Calculated properties

At the HSE06 hybrid DFT level, the (10$\bar{1}$0) surface plane of Fe3 P1 W2 (space group P6$_{3}$/mmc, No. 194) (4.1 Å thick layer) shows a theoretical band gap of 0.00 eV.